Formula	Space group	Case	Method	Result
GeSi₃	P6̄m2, No. 187	-	SOGGA11-X	computed energy band gap 2.6 eV
Ba₂SrZn₃O₆	C2, No. 5	-	SevenNet-l3i5 (machine-learned potential)	Hill-averaged shear modulus GH 31.08 GPa; Young's modulus (Voigt–Reuss–Hill average) 83.02 GPa; highest zone-center phonon frequency of the computed cell 594.8 cm⁻¹; formation energy referenced to the P3121 phases of BaZnO₂ and SrZnO₂ 2.222 meV per atom; Voigt-Reuss-Hill Poisson ratio ν_VRH 0.335; vL (polycrystal) 4.847 km s⁻¹
Sr₂Fe₃O₅	Cmmm, No. 65	constrained to the Sr₂Cu₃O₅ lattice	BEEF-vdW	computed energy band gap 0.0 eV
Si₃GeO₈	P2, No. 3	-	r²SCAN	highest zone-center phonon frequency of the computed cell 905.0 cm⁻¹; formation energy referenced to the Pbcn phases of GeO₂ and SiO₂ 13.29 meV per atom